DFT results

crystal  space group  theory  volume [Å³ per atom]
LiHgAl3Si3O12  P-1, No. 2  DFT (r2SCAN)  13.0
Ga2SnBi2  I4/mmm, No. 139  r²SCAN+rVV10  25.8